Computed values

With DFT-r2SCAN, we obtain for the (10-10) surface of ThAuSi (space group P-6m2) (ending in half a plane of Au over Si) a work function of 4.4 eV.